Calculated properties

Crystal	Symmetry	System	Functional	Remark	Result
titanium nitride	Fm-3m	stretched along [111] with all other stress components relaxed to a constant 2 GPa hydrostatic tension, stress and strain in excess of their hydrostatic values	DFT-r2SCAN	past the first instability in r2SCAN	true stress at 45% tensile strain 108.7 GPa; true stress at 47.5% tensile strain 107.0 GPa
Si	Fd-3m	ordered alloy with Ge on 1 of 32 Si sites, neutral Si31Ge cell of symmetry I-43m, in tension along [111], other stresses relaxed	DFT-PBEsol	-	true stress at 1% tensile strain 1.73 GPa; true stress at 2.5% tensile strain 4.27 GPa; true stress at 5% tensile strain 8.29 GPa; true stress at 7.5% tensile strain 11.9 GPa; true stress at 10% tensile strain 15.0 GPa; true stress at 12.5% tensile strain 17.6 GPa
tungsten	Im-3m	[211] tensile deformation with full transverse and shear relaxation	RPBE	-	true stress at 1% tensile strain 3.65 GPa; true stress at 2.5% tensile strain 8.54 GPa; true stress at 5% tensile strain 15.3 GPa; true stress at 7.5% tensile strain 20.8 GPa; true stress at 10% tensile strain 24.4 GPa; true stress at 12.5% tensile strain 26.9 GPa
aluminum nitride	P63mc	ordered alloy with Sc on 1 of 2 Al sites, wurtzite, charge-neutral AlScN2 supercell, space group P3m1, Sc occupying entire (0001) planes, uniaxial tension along [0001], other stress components relaxed	DFT-r2SCAN	-	true stress at 1% tensile strain 1.35 GPa; true stress at 2.5% tensile strain 3.70 GPa; true stress at 5% tensile strain 8.34 GPa; true stress at 7.5% tensile strain 13.6 GPa; true stress at 10% tensile strain 18.9 GPa; true stress at 12.5% tensile strain 23.8 GPa
indium phosphide	F-43m	ordered alloy with Ga on 1 of 4 In sites, neutral In3GaP4 supercell, space group P-43m, uniaxial tension along [111], all other stress components relaxed	RPBE	-	true stress at 1% tensile strain 1.04 GPa; true stress at 2.5% tensile strain 2.56 GPa; true stress at 5% tensile strain 4.90 GPa; true stress at 7.5% tensile strain 6.92 GPa; true stress at 10% tensile strain 8.48 GPa; true stress at 12.5% tensile strain 9.18 GPa